compound & symmetry & case & method & theoretical lowest direct band-gap energy E_dir [eV] \\
\hline
LaSb₅O₁₂ & #166 & +2.4% (0001) biaxial strain & GGA-PBEsol & 3.076 \\
CdSnO₂ & #99 & at 3 GPa & HSE06@PBE & 1.531 \\
TiZrPtS₆ & - & sheet, strained +1.5% along both in-plane axes & GLLB-SC & 2.046 \\
Zn₅Cd₂STe₆ & #160 & - & PBE+D3 & 0.219 \\